Simulation summary

We ran optPBE-vdW on tetragonal Zn2Pd3Nb(110) [P4/mmm, #123] (film thickness 8.0 Å) (remark: doubtful: it includes the strain energy of another functional's geometry) and found that its surface energy is 1.68 J/m². We ran PET-OMat-S (machine-learned potential) on monoclinic Y6SiTe3S2(010) [C2/m, #12] (film thickness 12.2 Å) and found that its surface energy is 0.68 J/m². When monoclinic Al4Cu3Ag2Ti(010) [Cm, #8] (film thickness 6.2 Å) is calculated with PBEsol, the surface energy is 1.29 J/m². When orthorhombic Ti2HfGeO8(010) [Immm, #71] (film thickness 9.7 Å) is calculated with r2SCAN+D3(BJ)-ATM, the surface energy is 1.34 J/m². When rhombohedral Pd2Mo(11-20) [R-3m, #166] (film thickness 11.0 Å) is calculated with r²SCAN, the surface energy is 1.89 J/m². When orthorhombic Ta3HfSi2(110) [Fmm2, #42] (film thickness 8.8 Å) is calculated with AM05 (remark: doubtful: it includes the strain energy of another functional's geometry), the surface energy is 2.71 J/m². When the (101) surface of Co5Ga4Al [P4/mmm] (11.1 Å film) is calculated with HSE06 (remark: doubtful: it includes the strain energy of another functional's geometry), the surface energy is 1.18 J/m². We ran LDA on orthorhombic Pt2KRbO4(010) [Amm2, #38] (film thickness 4.7 Å) (remark: doubtful: it includes the strain energy of another functional's geometry) and found that its surface energy is 0.30 J/m². When the (001) surface of Hf2NiC [Cmcm] (5.1 Å film) is calculated with vdW-DF3-opt2 (remark: doubtful: it includes the strain energy of another functional's geometry), the surface energy is 2.90 J/m². We ran PBEsol on trigonal NiPt2Ti3Ge3(11-20) [P3m1, #156] (film thickness 6.2 Å) and found that its surface energy is 2.20 J/m². When wurtzite-stannite ZnAg2GeS4(010) (film thickness 13.9 Å) is calculated with HSE06, the surface energy is 0.18 J/m². We ran HISS on monoclinic In4Au5Ni(010) [C2/m, #12] (film thickness 8.0 Å) (remark: doubtful: it includes the strain energy of another functional's geometry) and found that its surface energy is 0.74 J/m². We ran PBEsol on cubic Ga2Sc6N(111) [Fm-3m, #225] (film thickness 15.0 Å) and found that its surface energy is 1.43 J/m². When monoclinic Ni5Pt2(001) [C2/m, #12] (film thickness 11.3 Å) is calculated with MEAM (force field), the surface energy is 1.84 J/m². We ran HSE06 on tetragonal Ag5F4Br(100) [I4/m, #87] (film thickness 7.8 Å) (remark: doubtful: the cells may differ in a second way, such as a distortion that only some of them made, so their differences needn't come from the stated change) and found that its surface energy is 0.23 J/m². When rhombohedral Fe6ScGe4(0001) [R-3m, #166] (film thickness 6.5 Å) is calculated with PET-OMat-S (machine-learned potential) (remark: not the ground state), the surface energy is 1.33 J/m². When the (100) surface of BaSn2Te3 [C2/c] (14.0 Å film) is calculated with TM (remark: doubtful: it includes the strain energy of another functional's geometry), the surface energy is 0.28 J/m². When the (110) surface of Sc3TiIr4 [P4/mmm] (8.7 Å film) is calculated with r2SCAN+SOC (remark: doubtful: it includes the strain energy of another functional's geometry), the surface energy is 2.03 J/m². We ran r²SCAN on rhombohedral Sc2PBi(11-20) [R-3m, #166] (film thickness 5.7 Å) and found that its surface energy is 1.27 J/m². We ran vdW-DF2 on trigonal Bi2ZnO6(11-20) [P-31m, #162] (film thickness 8.2 Å) (remark: doubtful: it includes the strain energy of another functional's geometry) and found that its surface energy is 0.81 J/m². When the (101) surface of Rb2TeBr6 [I4/m] (12.4 Å film) is calculated with HSEsol (remark: doubtful: it includes the strain energy of another functional's geometry), the surface energy is 0.05 J/m². We ran SOGGA on the (11-20) surface of AgCuZn2 [R-3m] (8.2 Å film) (remark: doubtful: it includes the strain energy of another functional's geometry) and found that its surface energy is 1.35 J/m². We ran PBEsol on monoclinic ordered InP0.4As0.6(100) [C2, #5] (film thickness 4.7 Å) and found that its surface energy is 0.92 J/m². When tetragonal CoBa2N2(001) [I4/mmm, #139] (film thickness 19.0 Å) is calculated with LDA, the surface energy is 0.55 J/m².